Calculated properties

[r2SCAN+U] vergasovaite (Cu3MoO5(SO4)): number of 3d electrons per copper atom in filled states = 9.2, copper 3d band centre (filled states only, valence band top at zero) = -3.18 eV, number of 4d electrons per molybdenum atom in filled states = 3.4, molybdenum 4d band centre (filled states only, valence band top at zero) = -4.13 eV, number of 3p electrons per sulfur atom in filled states = 1.2, sulfur 3p band centre (filled states only, valence band top at zero) = -6.90 eV
[r2SCAN meta-GGA] TiWB4 [Immm]: main component V_zz of the EFG tensor at B = 0.31 ×10²¹ V/m², boron electric field gradient (EFG) asymmetry parameter = 0.81, abs(C_Q) for B = 0.308 MHz, highest zero-field quadrupole resonance frequency of the B nuclei = 0.170 MHz
[r2SCAN+rVV10] ZrSnTe3 [Pnma]: electron band mass = 0.53 m0
[r2SCAN+U] LiCaPuF8 [C2]: number of 6d electrons per plutonium atom in filled states = 1.2, plutonium 6d band centre (filled states only, valence band top at zero) = -3.11 eV, number of 5f electrons per plutonium atom in filled states = 4.3, plutonium 5f band centre (filled states only, valence band top at zero) = -1.66 eV, number of 2p electrons per fluorine atom in filled states = 5.5, fluorine 2p band centre (filled states only, valence band top at zero) = -1.81 eV